First-principles data

Q: What does r2SCAN give for an O atom (bonded to 2 In and 2 Ga; 3.31 Å from the defect) at an O vacancy with one H 6.8 Å away (charge +1; as H on metal; the missing O was bonded to 2 In, 1 Ga and 1 Zn; the metals nearest to the vacant site are Zn at 1.9 Å, In at 1.9 Å, Ga at 2.3 Å, In at 2.5 Å and In at 3.4 Å) in amorphous In-Ga-Zn-O (In:Ga:Zn = 3:2:1) (remark: not checked against measurements; a learned potential made the glass; includes a lasting rearrangement of the glass; without the cell's charged background, about 0.2 eV higher per unit of positive charge; with the core hole its sign may differ)?
A: The initial-state O 1s core-level binding energy shift relative to the O average in the defect-free film is 0.30 eV and the O 1s BE shift (initial state only, same atom, defective minus pristine) is -0.06 eV.

Q: What does r2SCAN give for a Zn atom (bonded to 4 O; 3.58 Å from the defect) at interstitial H (charge -1; as H on metal; nearest metals Zn at 1.6 Å, Ga at 1.9 Å, Ga at 2.9 Å, Ga at 2.9 Å and Ga at 3.0 Å) in amorphous Ga-Zn-O with Ga:Zn = 2:1 (remark: such values missed their lab check; a learned potential made the glass; usually not the lowest form at this charge)?
A: The QCC C_Q for Zn-67 is 32.7 MHz and the asymmetry parameter of the nuclear quadrupole interaction is 0.19.

Q: What does rev-vdW-DF2 give for H_Si in TaSi2(10-12) (Si-terminated, top-plane site) (H at the side of the vacancy, vacancy formation included)?
A: The signed vertical distance of H above the clean slab's top atoms is 0.15 angstrom, the shift of H from its lattice site is 1.60 angstrom, the d_min(H–Ta) is 1.95 angstrom, the H Bader charge is -0.51 e and the Δr_max (host atoms) is 0.09 angstrom.

Task: estimate the r²SCAN ΔSCF on r²SCAN+rVV10 geometries result for an O atom (bonded to C, and to 3 Mo of the surface) of intact adsorbed 2,2,6,6-tetramethyl-3,5-heptanedione (enol) on bare Mo(110) (coverage 0.65 per nm²) (remark: its lab check passed, but had no case like this).
Answer: binding energy of the O 1s photoemission line (zero at the Fermi level, calibrated using one measured line) 531.53 eV

Q: What does DD-PBE0 on HSE06 geometries give for substitutional Zr on the La site paired with an O vacancy in hexagonal lanthanum oxide (charge -2, spin 3/2, on the O site with 4 La at a mean 2.39 Å, about C3v symmetry, nucleus: Zr with 3 O at 2.06 Å, part of the defect, 3.42 Å from the atom with the most spin) (remark: not checked against measurements)?
A: The ⁹¹Zr nuclear quadrupole coupling constant (NQCC) is -87.8 MHz.

Task: estimate the PBEsol on rescaled r²SCAN geometries result for an added oxygen atom in amorphous Ru46W28N26 (averaged over cells, most stable site half occupied in equilibrium with ideal triplet O2 gas) (remark: not checked against measurements; a site's energy may be too low, if the glass itself settled; a most stable site has a host atom moved to another place, and a lower one may have been missed; the glass itself settled at a site, which makes this unsure; a learned potential made the glass).
Answer: decimal logarithm of the gas-phase pressure in bar at 25 °C -67.2, decimal logarithm of the gas-phase pressure in bar at 100 °C -51.8 and decimal logarithm of the gas-phase pressure in bar at 400 °C -24.5

Task: estimate the HSE06 result for substitutional F on the O site paired with substitutional Mg on the Al site in θ-alumina (charge -1, spin 1/2, on the O site with 3 Al at a mean 1.83 Å and the Al site with 6 O at a mean 1.93 Å, about C1 symmetry, nucleus: Al with 3 O at 1.77 to 1.80 Å and 1 F at 1.89 Å, with the most spin) (remark: this charge is never the stable one).
Answer: ²⁷Al nuclear quadrupole coupling constant (NQCC) 10.2 MHz, nuclear quadrupole coupling asymmetry η 0.60, atomic spin population (Voronoi partitioning) 0.311 electrons, atomic s spin population ρs (PAW sphere) 0.064 electrons, spin-up minus spin-down p occupation in the atom's PAW sphere 0.060 electrons and atomic d spin population ρd (PAW sphere) 0.017 electrons

Task: estimate the ωB97X-D3(BJ) result for the homogeneous gas-phase protolytic reaction between IrH2F4 and H2 producing IrH3F3 and HF (remark: a species has a lower, rearranged form; a species is a high-lying quartet, not what would really form).
Answer: entropy change of the reaction at 298 K and 1 bar 31.7 J/(mol K) and ZPE correction to ΔH_rxn 11.9 kJ mol⁻¹

Q: What does r2SCAN give for a Zn atom (bonded to 4 O; 3.20 Å from the defect) at interstitial H (charge +1; as a hydroxyl; nearest metals Ga at 2.6 Å, In at 2.7 Å, In at 2.7 Å, Zn at 3.2 Å and Ga at 3.2 Å) in amorphous In-Ga-Zn-O (In:Ga:Zn = 2:3:1) (remark: such values missed their lab check; a learned potential made the glass; includes a lasting rearrangement of the glass; the sign means little, as η is near 1)?
A: The QCC C_Q for Zn-67 is 28.7 MHz and the asymmetry parameter of the nuclear quadrupole interaction is 0.95.

Q: What does rev-vdW-DF2//r²SCAN+rVV10 give for the reaction Zn(OiPr)* + F* → Zn vacancy + ZnF(OiPr)(g) at a top Zn atom (originally bonded to 5 F) on (110) ZnF2 (lateral cell area of 1.65 nm²) (remark: not checked against measurements)?
A: The E_des of the etch product is 3.65 eV.

Q: What does LDA on r²SCAN+rVV10 geometries give for a free-standing (001) slab of polar orthorhombic (Pca21) HfO2 with 6 cation layers (polar axis ∥ c, 1×2 cell (52 Å²), per cell: 2 OH⁻ added on the (+) face, as many H⁺ on the (−) face, 1 mid-film Hf replaced by Mg, 1 O vacancy) (remark: not checked against measurements; the doped film is only metastable; includes a lasting rearrangement of the host; includes a rearrangement of a face)?
A: The E_sol(Mg), rock-salt MgO consumed, monoclinic HfO2 released is 0.577 eV per Mg.

Q: What does HISS give for a regular Si-N bond near the interface of Si4O5N2 on Si(001) (0.9 Å into the Si from interface 1, total charge 0, reaction: Si-N + H2 → Si-H + H-N) (remark: one path at one site in one model; not checked against measurements)?
A: The EIS − E(site⁰) − E(H2, gas) is 1.62 eV, the ΔETS vs. neutral site + H2(g) is 3.26 eV and the relative energy of the final state (zero: separated neutral site and H2 gas molecule) is 0.74 eV.